Task: estimate the DFT (r2SCAN) result for interstitial H at the coincidence interface of tetragonal MoSi2(110) with O-terminated α-quartz SiO2(0001) (one solute atom per 1.59 nm², matched at 9:7 surface cells, rotated by 19°, SiO2 strained by 4.4% and 4%) (remark: not checked against measurements; an idealized interface, with no sites tried inside the SiO2; the partner has distorted; the conductor would break within itself first; the fracture surfaces are metastable; the bare oxygen-rich face may have a lower form).
Answer: free surface segregation energy, bulk MoSi2 interstitial site → MoSi2 fracture surface (negative when surface-bound) -1.90 eV